DFT results

According to PBEsol+DMFT at 600 K with a fixed double counting, paramagnetic, Co2ZnSi in Fm-3m has a gap in the paramagnetic DMFT spectral function of 0.0 eV, a DMFT mass enhancement 1/Z of 1.50, a γ_DMFT per f.u. of 7.0 mJ/(mol K²), a maximum DMFT instantaneous local moment √⟨m_z²⟩ of 1.33 μB and a long-time local moment from DMFT of 0.20 μB.
At the PBEsol+DMFT at 600 K with a fixed double counting, paramagnetic level, Co₂Pd₆B in Fm3̄m (double counting: fixed, bands: pbesol, kelvin: 600) shows a gap in the paramagnetic DMFT spectral function of 0.0 eV, a largest long-lived local moment of the paramagnet along a single axis from dynamical mean-field theory of 1.90 μB and a maximum DMFT instantaneous local moment √⟨m_z²⟩ of 2.04 μB.
According to PBEsol+DMFT at 600 K with a fixed double counting, paramagnetic, Mg₄Ti₃VN₈ in R3̄m (double counting: fixed, bands: pbesol, kelvin: 600) has a gap in the paramagnetic DMFT spectral function of 0.0 eV, a DMFT mass enhancement 1/Z of 1.55, a γ_DMFT per f.u. of 18.3 mJ/(mol K²), a largest long-lived local moment of the paramagnet along a single axis from dynamical mean-field theory of 0.62 μB and a maximum DMFT instantaneous local moment √⟨m_z²⟩ of 1.70 μB.
According to r2SCAN+DMFT at 600 K with a fixed double counting, paramagnetic, Zr₄Mn₇Be in P3̄m1 (double counting: fixed, bands: r2scan, kelvin: 600) has a gap in the paramagnetic DMFT spectral function of 0.0 eV, a largest long-lived local moment of the paramagnet along a single axis from dynamical mean-field theory of 1.32 μB and a maximum DMFT instantaneous local moment √⟨m_z²⟩ of 2.48 μB.
At the PBEsol+DMFT at 600 K with a fixed double counting, paramagnetic level, Ba₂Ni₁₇ in R3̄m (double counting: fixed, bands: pbesol, kelvin: 600) shows a gap in the paramagnetic DMFT spectral function of 0.0 eV, a DMFT mass enhancement 1/Z of 2.01, a γ_DMFT per f.u. of 231.4 mJ/(mol K²), a largest long-lived local moment of the paramagnet along a single axis from dynamical mean-field theory of 0.34 μB and a maximum DMFT instantaneous local moment √⟨m_z²⟩ of 1.02 μB.
According to PBEsol+DMFT at 600 K with a fixed double counting, paramagnetic, L21 Co₂TiAl (double counting: fixed, bands: pbesol, kelvin: 600) has a gap in the paramagnetic DMFT spectral function of 0.0 eV, a DMFT mass enhancement 1/Z of 1.65, a γ_DMFT per f.u. of 17.8 mJ/(mol K²), a largest long-lived local moment of the paramagnet along a single axis from dynamical mean-field theory of 0.34 μB and a maximum DMFT instantaneous local moment √⟨m_z²⟩ of 1.58 μB.
According to r2SCAN+DMFT at 600 K with J = 0.35 eV and a fixed double counting, paramagnetic, CrAl3C3 in R3m (j: 0.35, double counting: fixed, bands: r2scan, kelvin: 600) has a gap in the paramagnetic DMFT spectral function of 0.0 eV, a largest long-lived local moment of the paramagnet along a single axis from dynamical mean-field theory of 0.92 μB and a maximum DMFT instantaneous local moment √⟨m_z²⟩ of 1.90 μB.
At the PBEsol+DMFT at 600 K, paramagnetic level, Li₂CrTi₃N₆ in Pm (double counting: following, bands: pbesol, kelvin: 600) shows a gap in the paramagnetic DMFT spectral function of 0.3 eV, a largest long-lived local moment of the paramagnet along a single axis from dynamical mean-field theory of 1.72 μB and a maximum DMFT instantaneous local moment √⟨m_z²⟩ of 2.27 μB.
At the r2SCAN+DMFT at 600 K with a fixed double counting, paramagnetic level, LaFeGa₆ in P4/mmm (double counting: fixed, bands: r2scan, kelvin: 600) shows a gap in the paramagnetic DMFT spectral function of 0.0 eV and a largest long-lived local moment of the paramagnet along a single axis from dynamical mean-field theory of 1.59 μB.
According to PBEsol+DMFT at 600 K with a fixed double counting, paramagnetic, HfMn in Pm3̄m has a gap in the paramagnetic DMFT spectral function of 0.0 eV, a DMFT mass enhancement 1/Z of 2.01, a γ_DMFT per f.u. of 18.0 mJ/(mol K²), a maximum DMFT instantaneous local moment √⟨m_z²⟩ of 2.26 μB and a largest long-lived local moment of the paramagnet along a single axis from dynamical mean-field theory of 1.16 μB.
At the r2SCAN+DMFT at 600 K, paramagnetic level, ZnCr5N4 in Cmcm (double counting: following, bands: r2scan, kelvin: 600) shows a gap in the paramagnetic DMFT spectral function of 0.0 eV, a long-time local moment from DMFT of 2.69 μB and an instantaneous local moment (DFT+DMFT) of 2.93 μB.
According to PBEsol+DMFT at 600 K with a fixed double counting, paramagnetic, LuNiGa₂S₅ in P3m1 (double counting: fixed, bands: pbesol, kelvin: 600) has a gap in the paramagnetic DMFT spectral function of 0.0 eV, a DMFT mass enhancement 1/Z of 4.18, a γ_DMFT per f.u. of 40.8 mJ/(mol K²), a largest long-lived local moment of the paramagnet along a single axis from dynamical mean-field theory of 0.71 μB and a maximum DMFT instantaneous local moment √⟨m_z²⟩ of 1.05 μB.
At the r2SCAN+DMFT at 600 K with a fixed double counting, paramagnetic level, CaFeC2 in Amm2 (double counting: fixed, bands: r2scan, kelvin: 600) shows a gap in the paramagnetic DMFT spectral function of 0.0 eV, a largest long-lived local moment of the paramagnet along a single axis from dynamical mean-field theory of 0.90 μB and a maximum DMFT instantaneous local moment √⟨m_z²⟩ of 1.93 μB.
At the r2SCAN+DMFT at 600 K with a fixed double counting, paramagnetic level, ordered Zr₀.₅Ti₀.₅Mn₂ in P6₃mc (double counting: fixed, bands: r2scan, kelvin: 600) shows a gap in the paramagnetic DMFT spectral function of 0.0 eV, a largest long-lived local moment of the paramagnet along a single axis from dynamical mean-field theory of 1.02 μB and a maximum DMFT instantaneous local moment √⟨m_z²⟩ of 2.34 μB.
At the r2SCAN+DMFT at 600 K with a fixed double counting, paramagnetic level, TiMnGe₂ in Pbam shows a gap in the paramagnetic DMFT spectral function of 0.0 eV, a maximum DMFT instantaneous local moment √⟨m_z²⟩ of 2.38 μB and a long-time local moment from DMFT of 1.47 μB.
According to r2SCAN+DMFT at 600 K with a fixed double counting, paramagnetic, NaSr₃Ti₂V₂N₈ in P4mm (double counting: fixed, bands: r2scan, kelvin: 600) has a gap in the paramagnetic DMFT spectral function of 0.0 eV, a DMFT mass enhancement 1/Z of 1.33, a γ_DMFT per f.u. of 4.8 mJ/(mol K²), a largest long-lived local moment of the paramagnet along a single axis from dynamical mean-field theory of 0.19 μB and a maximum DMFT instantaneous local moment √⟨m_z²⟩ of 1.63 μB.